[HSE06 on r2SCAN geometries] amorphous gallium-zinc oxide (1:5 Ga:Zn), Zn atom (neighbours O at 1.94 and 2.13 Å; H at 1.70 Å; nearest metal Zn at 2.43 Å; 1.61 Å from the defect) at an O vacancy with one H 2.4 Å away (charge -1; as H on metal; the missing O was bonded to 4 Zn; the metals nearest to the vacant site are Zn at 1.6 Å, Zn at 1.6 Å, Zn at 1.8 Å, Zn at 2.3 Å and Zn at 3.2 Å) (remark: such values missed their lab check; a learned potential made the glass; the structure isn't a minimum in HSE06; it may ionize in a larger cell; metals trap two of the electrons, and in HSE06 such forms are almost never as stable as charge +1): ⁶⁷Zn NQCC (C_Q) = 17.1 MHz, quadrupolar asymmetry parameter ηQ = 0.54
[HSE06 on r2SCAN geometries] amorphous In-Ga-Zn-O (In:Ga:Zn = 1:1:2), Zn atom (bonded to 4 O; 3.52 Å from the defect) at an O vacancy holding two H (charge 0; as two H on metals; the missing O was bonded to 1 In, 1 Ga and 2 Zn; nearest metals In at 2.1 Å, Zn at 2.1 Å, Zn at 2.1 Å, Ga at 2.5 Å and Zn at 3.4 Å) (remark: such values missed their lab check; a learned potential made the glass; the sign means little, as η is near 1): ⁶⁷Zn NQCC (C_Q) = -19.3 MHz
[LAK on r2SCAN geometries] amorphous gallium-zinc oxide (1:2 Ga:Zn), Zn atom (bonded to 4 O; 2.69 Å from the defect) at interstitial H (charge +1; as a hydroxyl; nearest metals Ga at 2.5 Å, Zn at 2.6 Å, Zn at 2.7 Å, Ga at 2.8 Å and Zn at 3.0 Å) (remark: such values missed their lab check; a learned potential made the glass; includes a lasting rearrangement of the glass): ⁶⁷Zn NQCC (C_Q) = 19.1 MHz
[DFT (r2SCAN)] amorphous gallium-zinc oxide (2:1 Ga:Zn), Zn atom (bonded to 4 O; 3.88 Å from the defect) at an O vacancy holding one H (charge -1; as H on metal; the missing O was bonded to 3 Ga; nearest metals Ga at 1.2 Å, Ga at 1.8 Å, Ga at 2.8 Å, Ga at 2.9 Å and Zn at 3.5 Å) (remark: such values missed their lab check; a learned potential made the glass; metals trap two of the electrons): ⁶⁷Zn NQCC (C_Q) = -19.0 MHz, quadrupolar asymmetry parameter ηQ = 0.67
[DFT (r2SCAN)] amorphous gallium-zinc oxide (1:1 Ga:Zn), Zn atom (bonded to 4 O; 3.73 Å from the defect) at interstitial H (charge -1; as H on metal; nearest metals Zn at 1.6 Å, Ga at 2.1 Å, Ga at 2.4 Å, Zn at 3.0 Å and Zn at 3.1 Å) (remark: such values missed their lab check; a learned potential made the glass; usually not the lowest form at this charge; the sign means little, as η is near 1): ⁶⁷Zn NQCC (C_Q) = -30.1 MHz, quadrupolar asymmetry parameter ηQ = 0.92
[LAK on r2SCAN geometries] amorphous In-Ga-Zn oxide (In:Ga:Zn = 5:1:6), Zn atom (bonded to 4 O and 1 H; to 4 O without the defect; 1.77 Å from the defect) at two interstitial H from a split H2 (charge 0; as one H on metal and a hydroxyl; the metals nearest to either H are Zn at 1.7 Å, Zn at 1.8 Å, In at 2.7 Å, Zn at 2.7 Å and Zn at 2.7 Å) (remark: such values missed their lab check; a learned potential made the glass; the sign means little, as η is near 1): ⁶⁷Zn NQCC (C_Q) = -7.2 MHz
[LAK on r2SCAN geometries] amorphous indium-zinc oxide (1:3 In:Zn), Zn atom (neighbours O at 1.99, 2.00 and 2.02 Å; H at 1.55 Å; nearest metal Zn at 2.93 Å; 1.55 Å from the defect) at interstitial H (charge -1; as H on metal; nearest metals Zn at 1.5 Å, Zn at 1.8 Å, Zn at 2.1 Å, Zn at 2.7 Å and Zn at 3.1 Å) (remark: such values missed their lab check; a learned potential made the glass; usually not the lowest form at this charge): ⁶⁷Zn NQCC (C_Q) = -16.1 MHz, quadrupolar asymmetry parameter ηQ = 0.63
[HSE06 on r2SCAN geometries] amorphous In-Ga-Zn-O (In:Ga:Zn = 2:1:3), Zn atom (bonded to 4 O; 3.21 Å from the defect) at an O vacancy holding one H (charge -1; as H on metal; the missing O was bonded to 2 In, 1 Ga and 1 Zn; nearest metals In at 1.8 Å, In at 2.2 Å, Ga at 2.4 Å, Zn at 2.8 Å and Zn at 3.4 Å) (remark: such values missed their lab check; a learned potential made the glass; it may ionize in a larger cell; metals trap two of the electrons, and in HSE06 such forms are almost never as stable as charge +1; includes a lasting rearrangement of the glass): ⁶⁷Zn NQCC (C_Q) = 24.8 MHz
[HSE06 on r2SCAN geometries] amorphous indium-zinc oxide (1:5 In:Zn), Zn atom (bonded to 4 O; 2.82 Å from the defect) at interstitial H (charge +1; as a hydroxyl; nearest metals Zn at 2.4 Å, Zn at 2.4 Å, Zn at 2.5 Å, Zn at 2.8 Å and Zn at 2.8 Å) (remark: such values missed their lab check; a learned potential made the glass): ⁶⁷Zn NQCC (C_Q) = -17.0 MHz
[r2SCAN with semicore states] amorphous In-Zn oxide (In:Zn = 1:2), Zn atom (bonded to 4 O at 1.97 to 2.08 Å), defect-free, quenched sample 4 (remark: such values missed their lab check; a learned potential made the glass): ⁶⁷Zn NQCC (C_Q) = -20.0 MHz
[DFT (r2SCAN)] amorphous In-Ga-Zn-O (In:Ga:Zn = 1:1:4), Zn atom (bonded to 4 O; 3.38 Å from the defect) at an O vacancy with one H 3.4 Å away (charge -1; as H on metal; the missing O was bonded to 1 Ga and 2 Zn; the metals nearest to the vacant site are Zn at 1.6 Å, Zn at 1.7 Å, Zn at 2.1 Å, Zn at 2.2 Å and Zn at 3.3 Å) (remark: such values missed their lab check; a learned potential made the glass; it may ionize in a larger cell; metals trap two of the electrons, and in HSE06 such forms are almost never as stable as charge +1; includes a lasting rearrangement of the glass): ⁶⁷Zn NQCC (C_Q) = 18.2 MHz, quadrupolar asymmetry parameter ηQ = 0.70